First-principles data

formula & space group & functional & bulk modulus [GPa] \\
\hline
tetragonal BeB2O4 & I-4 & r2SCAN & 227 \\
tetragonal intermetallic Mn2HgGa & P4/mmm & r2SCAN & 84 \\
cubic intermetallic Cs3AuIn6 & Pm-3m & r2SCAN & 18 \\
cubic intermetallic Ca2MnAl3 & P4332 & r2SCAN & 57 \\
RbSb & P212121 & r2SCAN+rVV10 & 15 \\
cubic CsLaFe12O20 (cesium lanthanum iron oxide) & F23 & r2SCAN+U & 80 \\
Zn2InPTe2 & Imm2 & r2SCAN+rVV10 & 57 \\
ScTiFe3Si & P63mc & r2SCAN & 136 \\
orthorhombic intermetallic ScFeAl & Imma & r2SCAN & 100 \\
Na4CuHgO3 & P4/mmm & r2SCAN & 56 \\
triclinic ZnGa3ON3 & P1 & r2SCAN+rVV10 & 184 \\
monoclinic Fe2TiO5 (iron titanium oxide) & C2/c & r2SCAN+U & 205 \\
monoclinic Cu2NiN2F4 & P2/m & r2SCAN+rVV10 & 46 \\
hexagonal intermetallic MnRu3 & P63/mmc & r2SCAN & 235 \\
orthorhombic Be2SiON2 & Cmc21 & r2SCAN & 233 \\
trigonal V(OH)2 & P-3m1 & r2SCAN+U & 55 \\